DFT results

[DFT-r2SCAN] Ag4IrO4 in I422: formation energy per atom = -0.27 eV/atom
[DFT-r2SCAN] TaNi6Al in Fm-3m: formation energy per atom = -0.38 eV/atom
[DFT-HSE06] Y3GaO6 in Cmc21: formation energy per atom = -3.30 eV/atom
[DFT-HSE06] LiBeSi3N5 in P21: formation energy per atom = -1.23 eV/atom
[r2SCAN0] KBPO4F in Cc: formation energy per atom = -2.74 eV/atom
[DFT-r2SCAN] Sr3SiO5 in P4/ncc, spin-restricted: formation energy per atom = -3.22 eV/atom
[DFT-HSE06] Cs2MoCl4 in P4/mmm: formation energy per atom = -1.63 eV/atom
[r2SCAN+U] GaMoO3 in R-3: formation energy per atom = -2.03 eV/atom
[DFT-PBE] Re11Pd2Al7 in P4/mmm: formation energy per atom = -0.32 eV/atom
[optB86b-vdW] Zr2AgIn in I4/mmm: formation energy per atom = -0.22 eV/atom
[r2SCAN+rVV10] Rb3PbCr2O4 in P1: formation energy per atom = -1.70 eV/atom
[rev-vdW-DF2] InGaI2 in Pmma: formation energy per atom = -0.44 eV/atom